DFT results

Pt2CuZn3 [P-3m1]
functional: r²SCAN
remark: elastically unstable
elastic constant (C11): 251 GPa
elastic constant (C12): 152 GPa
elastic constant (C13): 114 GPa
elastic constant (C33): 290 GPa
elastic constant (C44): 22.4 GPa
elastic constant (C14): 45.8 GPa

Sc2Pt4GeSi [Amm2]
functional: r²SCAN
elastic constant (C44): 92.9 GPa
elastic constant (C55): 62.7 GPa
elastic constant (C66): 86.0 GPa